DFT results

platinum disulfide (PtS2), neutral sulfur-on-platinum antisite defect (S_Pt) in a sheet, biaxial strain ε∥ = +2%, cell size 36 atoms | hybrid DFT (HSE06) | electron affinity (EA): 4.60 eV
orthorhombic auric oxide (Au2O3) (space group Fdd2), (010) surface plane, 9.6 Å thick film | DFT (PBEsol) | electron affinity (EA): 6.34 eV
MnNiCl4, free-standing 2D crystal | revPBE | electron affinity (EA): 5.48 eV
monoclinic HgZn5Te6 (space group Cm), (010) surface plane, 13.0 Å thick film | HSE06@PBE | electron affinity (EA): 3.50 eV
diamond-cubic germanium (space group Fd-3m), (001) surface plane, hydrogen-terminated film, 8.6 Å thick | DFT (r2SCAN) | electron affinity (EA): 3.33 eV
monoclinic SnGeSe2 (space group P21/m), free-standing 2D crystal, layer count 1 | SCAN | electron affinity (EA): 3.96 eV
hexagonal BaAgAs (space group P63/mmc), (11-20) surface plane, 6.8 Å thick film | DFT (r2SCAN) | electron affinity (EA): 3.48 eV
orthorhombic HZO (HfZrO4) (space group Pmmn), (010) surface plane, 7.2 Å thick film | DFT (PBEsol) | electron affinity (EA): 2.46 eV
WSTe (space group R3m), sheet, 2 layers | hybrid DFT (HSE06) (remark: doubtful) | electron affinity (EA): 5.49 eV
monoclinic Y2ScInN4 (space group C2/m), (010) surface plane, 5.0 Å thick film | DFT (PBE) | electron affinity (EA): 2.83 eV
orthorhombic-I HfO2 (space group Pbca), (001) surface, 10.1 Å film | HSE06@PBE | electron affinity (EA): 3.31 eV; vs experimental value: HfO2 (phase not stated): electron affinity = 2.7 eV
GeSe, Te substituting for Se in a sheet, 1 in 18 | DFT (PBE) | electron affinity (EA): 3.38 eV
trigonal SnSSe (space group P-3m1), free-standing 2D crystal, layer count 1 | HSE06@PBE (remark: doubtful) | electron affinity (EA): 5.18 eV
trigonal In3NPSb (space group P3m1), (11-20) surface plane, 4.0 Å thick film | DFT (PBEsol) | electron affinity (EA): 3.80 eV
antifluorite Li2Se (space group Fm-3m), (111) surface, 6.9 Å film | PBEsol+D3 | electron affinity (EA): 0.99 eV
tetragonal Pb4SnS4Se (space group I4mm), (100) surface plane, 6.4 Å thick film | HSEsol | electron affinity (EA): 3.98 eV